Calculated properties

r2SCAN+rVV10 gives CsPd5TlTe2 (cesium palladium thallium telluride) (P4/mmm, No. 123) a formation energy of -0.53 eV/atom.
r2SCAN+rVV10 gives Hg5Re2O10 (mercury rhenium oxide) (P21/c, No. 14) an electron effective mass of 0.40 m_e.